Calculated properties

[r²SCAN+rVV10] clean (10-10)-oriented GaN surface, Hf atom (bonded to 4 Cl, and to 2 N of the surface) of intact adsorbed HfCl4, coverage 1.01 × 10¹⁴ cm⁻²: Hf-Cl bond length (min) = 2.58 Å, longest Hf-Cl bond distance = 2.64 Å, distance from adsorbate Hf to the bonded surface N atom = 2.10 Å, vertical distance above the highest heavy atom of the adsorbate-free surface = 1.5 Å
[r²SCAN+rVV10] Ge(100)-(2×1) with the dangling bond of every dimer atom saturated by one H, Hf atom (bonded to 4 Cl and H) of intact adsorbed HfCl4, coverage 0.78 × 10¹⁴ cm⁻²: Hf-Cl bond length (min) = 2.31 Å, longest Hf-Cl bond distance = 2.33 Å, interatomic distance between bonded Hf and H atoms = 2.32 Å, vertical distance above the highest heavy atom of the adsorbate-free surface = 3.0 Å